r²SCAN gives Ru substituting for Al at the coincidence interface of NiAl(110) with Ta-terminated WC-type TaN(0001) (one solute atom per 1.51 nm², matched at 13:20 surface cells, rotated by 16.1°, TaN strained by 1.5% and -0.6%) (remark: not checked against measurements; an idealized interface, with no sites tried inside the TaN; the host has moments that may be an artifact; the conductor would break within itself first) a surface segregation energy from a substitutional site in bulk NiAl to the TaN fracture surface (negative if favorable) of 0.08 eV.